Crystal; Space group; System; experimental value; Functional; Remark; Result
ordered inverse spinel Zn2TiO4; -; substitutional vanadium impurity at the titanium site, 1/4 substitution; undoped Zn2TiO4 (cubic inverse spinel, Fd-3m): optical gap 3.44 eV (direct Tauc plot, phase assigned within multiphase powder, diffuse reflectance Tauc plot); DSH; doubtful; calculated widest gap near the Fermi level 4.906 eV
Ir1 Li3 O4; P-1, no. 2; substitutional potassium impurity at the lithium site (site 1 of 2), 1/18 substitution; -; r2SCAN; -; "calculated widest gap near the Fermi level 0.836 eV; calculated gap between filled and empty levels 0.836 eV"
CaPbF6; Fm-3m; In substituting for Pb, 1 in 4; -; r2SCAN; -; "calculated widest gap near the Fermi level 4.294 eV; calculated gap between filled and empty levels 0.000 eV"
1T-PtS2; P-3m1; Te substituting for Pt, 1 in 9; undoped PtS2 (P-3m1): band gap 0.95 eV; vdW-DF-cx; -; "calculated widest gap near the Fermi level 0.310 eV; calculated gap between filled and empty levels 0.000 eV"
LiZnBO3; P-1; -; -; HISS; -; "calculated widest gap near the Fermi level 6.558 eV; calculated gap between filled and empty levels 6.558 eV"
Hg1 Te4 Zn3; P1, no. 1; -; -; HSE06; -; "calculated widest gap near the Fermi level 1.407 eV; calculated gap between filled and empty levels 1.407 eV"
O7 Ta1 Y3; Cmcm, no. 63; substitutional molybdenum impurity at the tantalum site, 1/4 substitution; -; HSE06; doubtful; calculated widest gap near the Fermi level 2.093 eV
Ga1 P1 Se4; P-42c, no. 112; substitutional tin impurity at the gallium site, 1/4 substitution; -; GW (G0W0 from HSE06); doubtful; calculated widest gap near the Fermi level 1.045 eV